Within DFT (r2SCAN), InYSr$_{2}$Te$_{4}$ (P2/m, No. 10) is found to have a formation energy of -1.54 eV/atom. Ru$_{4}$AgNi$_{2}$ (Imm2, No. 44) was studied in DFT (LDA) (remark: doubtful: it includes the strain energy of another functional's geometry), where its formation energy equals 0.22 eV/atom. Ca$_{6}$SbP$_{5}$ (P31m, No. 157) was studied in vdW-DF3-opt2 (remark: doubtful: it includes the strain energy of another functional's geometry), where its formation energy equals -1.09 eV/atom. Within DFT-PBEsol, NiPtIr$_{2}$ (I$\bar{4}$m2, No. 119) is found to have a formation energy of 0.01 eV/atom.